compound  symmetry  method  result
Ba3BN3  P4/mmm  r2SCAN+rVV10  ρ 5.31 g/cm3; ΔE vs. competing phases -11 meV per atom; cohesive energy (E_coh) 4.97 eV per atom
SeI2O6  C2/c  r2SCAN+rVV10  magnetization M 0.00 μB per atom